Calculated properties

Within DFT-LDA, Li4NaNBr2 in R-3m, No. 166 is found to have a directional harmonic mean hole mass ⟨1/mh*⟩⁻¹ of 1.038 m0.

Sr2MgS3 in P-3m1 was studied in GLLB-SC, where its directional harmonic mean hole mass ⟨1/mh*⟩⁻¹ equals 0.653 m0.

Within r²SCAN+rVV10, Al2AsSb in P3m1, No. 156 is found to have a directional harmonic mean hole mass ⟨1/mh*⟩⁻¹ of 0.263 m0.

ZrAg3Y3Te8 in R-3m, No. 166 was studied in DFT-LDA (remark: doubtful: the gap is so narrow that the bands may be inverted), where its directional harmonic mean hole mass ⟨1/mh*⟩⁻¹ equals 0.217 m0.

Within r2SCAN meta-GGA, CuYOSe in P4/nmm, No. 129 is found to have a directional harmonic mean hole mass ⟨1/mh*⟩⁻¹ of 0.659 m0.

Al2Ga2P3N in P3m1, No. 156 was studied in HSE06 hybrid DFT (remark: doubtful: the gap is so narrow that the bands may be inverted), where its directional harmonic mean hole mass ⟨1/mh*⟩⁻¹ equals 0.297 m0.

PbGe3O8 in Cmmm, No. 65 was studied in HLE17, where its directional harmonic mean hole mass ⟨1/mh*⟩⁻¹ equals 1.857 m0.

CdZnSr4As4 in Cm, No. 8 was studied in r2SCAN meta-GGA, where its directional harmonic mean hole mass ⟨1/mh*⟩⁻¹ equals 0.290 m0.

Ga3SeS2 in P-1, No. 2 was studied in r²SCAN+D3(BJ), where its directional harmonic mean hole mass ⟨1/mh*⟩⁻¹ equals 0.414 m0, its maximum zone-centre phonon frequency ω_max of the modelled cell equals 351.4 cm^-1 and its energy of mixing ΔE_mix (reference states: GaS and GaSe, both in space group R-3m) equals 2.698 meV/atom.

Ge2ZnS2Te in P3m1, No. 156 was studied in r2SCAN meta-GGA (remark: doubtful: it relaxed to a cell whose proportions differ from the given one's by over 8%), where its directional harmonic mean hole mass ⟨1/mh*⟩⁻¹ equals 0.582 m0, its Hill shear modulus equals 9.82 GPa, its Young's modulus E in the Hill approximation equals 25.39 GPa, its elastic constant C11 equals 83.10 GPa and its elastic constant C12 equals 37.68 GPa.

AlGa2B2P5 in Cm, No. 8 was studied in r2SCAN meta-GGA, where its directional harmonic mean hole mass ⟨1/mh*⟩⁻¹ equals 0.385 m0.

SnPb2O6 in C2/m was studied in N12 (remark: doubtful: the gap is so narrow that the bands may be inverted), where its directional harmonic mean hole mass ⟨1/mh*⟩⁻¹ equals 2.477 m0.